Calculated properties

Compound & Space group & Case & Method & Remark & log₁₀ of the permeability Φ (atoms m⁻¹ s⁻¹) at 100 °C & log₁₀ of the permeability Φ (atoms m⁻¹ s⁻¹) at 400 °C & log₁₀ of the permeability Φ (atoms m⁻¹ s⁻¹) at 800 °C \\
\hline
Cu (copper) & Fm$\bar{3}$m & diffusion of interstitial fluorine, under 1 bar each of HF and H2, as if the solution stayed dilute and no compound formed & RPBE + harmonic transition-state theory on rescaled r2SCAN geometries and vibrations & not checked against measurements & -25.7 & -6.3 & 2.8 \\